Calculated properties

| Crystal | System | Theory | Remark | ⁷⁵As principal hyperfine coupling constant of smallest magnitude [MHz] | Principal HFCC A(⁷⁵As), intermediate in magnitude [MHz] | Principal HFCC A(⁷⁵As), greatest in magnitude [MHz] |
|---|---|---|---|---|---|---|
| zinc blende GaAs | Tiᵢ, charge +1, spin 3/2, about Td symmetry, nucleus: As with 4 Ga at 2.45 to 2.46 Å, 6.34 Å from the atom with the most spin, mean of 24 alike | HSE06 hybrid DFT | the isotropic part lacks core polarization; in a test radical the isotropic part was over 25% off the all-electron value | 2.11 | 2.25 | 2.88 |